HSE06 run on 4H-CSi, vacancy-carbon pair (V_Si–C_Si), 4H polytype, charge -2, spin 1, on the hexagonal site of Si and the quasi-cubic site of Si, about C1 symmetry, nucleus: C with 4 C at 1.57 to 1.69 Å, part of the defect, 1.57 Å from the atom with the most spin finished: principal ¹³C hyperfine coupling constant of smallest magnitude = -14.3 MHz, middle principal component of the carbon-13 HFC tensor (ordered by magnitude) = -15.5 MHz, principal ¹³C hyperfine coupling constant of largest magnitude = -15.6 MHz, core polarisation term of the ¹³C isotropic HFCC = 2.02 MHz
HSE06 run on cubic C (Fd-3m), carbon-carbon pair (C_i–C_i), charge -1, spin 1/2, about C1 symmetry, nucleus: C with 3 C at 1.28 to 1.38 Å, part of the defect, 2.4 Å from the atom with the most spin finished: principal ¹³C hyperfine coupling constant of smallest magnitude = 0.09 MHz, middle principal component of the carbon-13 HFC tensor (ordered by magnitude) = -2.06 MHz, principal ¹³C hyperfine coupling constant of largest magnitude = 14.5 MHz, core polarisation term of the ¹³C isotropic HFCC = -6.51 MHz